Calculations on In₅Cl₉ (R3̄c) ((0001) biaxial strain, ε = -2.4%) with LAK yield an electron effective mass of 0.70 mₑ. With DFT-PBEsol, we obtain for Sc₄InN₅ (Immm) (remark: doubtful: the differences between the cells may be largely numerical noise or rounding) an electron effective mass of 0.29 mₑ. Calculations on Cu2InAlSe4 (I-4) (+3% uniaxial strain along [100]) with GLLB-SC yield an electron effective mass of 0.11 mₑ. Calculations on Li₂GeTeO₆ (R3) ((112̄0) biaxial strain, ε = -1.5%) with GLLB-SC yield an electron effective mass of 0.56 mₑ. Calculations on AgCuBr2 (P3m1) with GFN1-xTB (tight binding) yield an electron effective mass of 0.51 mₑ. With WC, we obtain for Sc₄In₃N₇ (R3m) an electron effective mass of 0.48 mₑ. Calculations on InAlO3 (Cm) with DFT-PBEsol yield an electron effective mass of 0.26 mₑ. With r2SCAN+rVV10, we obtain for WMo3SeTe7 (P3m1) (-1.5% biaxial strain in the (0001) plane) an electron effective mass of 0.52 mₑ. With PBE+D2, we obtain for MoSeTe (Pm) ((001) biaxial strain, ε = +1.6%) an electron effective mass of 0.79 mₑ. Calculations on SnGe₂N₄ (Imma) ((001) biaxial strain, ε = -2%) with r2SCAN+rVV10 yield an electron effective mass of 0.19 mₑ. Calculations on Hf2ZrTiS8 (P2/m) (-1% biaxial strain in the (001) plane) with DFT-PBE (remark: doubtful) yield an electron effective mass of 0.56 mₑ. With DFT-PBE, we obtain for WMo₃O₁₂ (Pm) (shear strain of +3.6% between the [100] and [001] directions) an electron effective mass of 0.89 mₑ. Calculations on LaLuY2O6 (Pm) (-1% uniaxial strain along [010]) with WC (remark: doubtful) yield an electron effective mass of 0.96 mₑ. With DFT (LDA), we obtain for copper(I) tetrachloroaluminate (P2/m) (ε = +2.4% along [100], all other strain components zero) an electron effective mass of 0.44 mₑ. Calculations on Na₂TaNbO₆ (Pmm2) (under an applied pressure of 3 GPa) with DFT-PBEsol (remark: doubtful) yield an electron effective mass of 0.40 mₑ. With DFT-r2SCAN, we obtain for Sc2O3 (C2/m) (-2.4% uniaxial strain along [001]) an electron effective mass of 3.06 mₑ.